Computed values

At the LAK + Landauer transport level, S at the Σ5 (210)[001] symmetric tilt grain boundary in fcc Cu (sitting substitutionally on Cu positions, solute excess counted as 3.5 solute atoms per nm²) (remark: the same calculation in r2SCAN missed its lab check on pure metals' clean boundaries) shows a solute-induced increase in specific grain boundary resistance of 0.54 fΩ m², a resistance–area product (RA) of 0.686 fΩ m², a ⟨R⟩, average electron reflection probability of 44.2 % and a specific Landauer conductance (per unit area) of 0.6443 ×10¹⁵ S/m².